First-principles data

r2SCAN gives a chemically disordered alloy of Ta0.25Ho0.75B2 (space group #191) a ΔH_mix of -42.0 meV/atom, a regular solution parameter Ω of -0.671 eV per shared site, a mass per unit volume of 9.59 g/cm³ and a volume expansion relative to Vegard's rule of -1.4 %.